Computed values

At the PBEsol + transition-state theory with r²SCAN vibrations level, interstitial Mo in MoSi2 (space group I4/mmm) (remark: the same calculation in r2SCAN missed its lab check on diffusion in compounds; its lowest form is Mo on Si's site plus Si interstitial; a lower path may exist) shows a lg D of the migrating defect in the [001] direction (c axis), D in cm² s⁻¹, 300 °C of -21.4.
At the PBEsol + transition-state theory with r²SCAN vibrations level, an adsorbed Si atom on the mixed Si/W termination of C11b WSi2(110) (unreconstructed) (remark: the same calculation in r2SCAN missed its lab check on pure metals' adatoms; this ideal face wouldn't be stable in equilibrium) shows a lg D_defect (D in cm²/s, 300 °C, ⊥ [-110]) of -7.1.